Task: estimate the r²SCAN+rVV10 result for the Ag_Ir defect in CuAu-type NbIr (1-in-16 replacement).
Answer: substitution energy 1.63 eV

Q: What does PBEsol give for the (11-20) MgZr3Rh4 surface [R-3m, no. 166] (6.8 Å thick film)?
A: The work function φ is 4.14 eV.